DFT results

According to PET-OMAD-S (machine-learned potential), tetragonal Mo2TaHf (space group No. 123) has a volume of 17 Å³ per atom.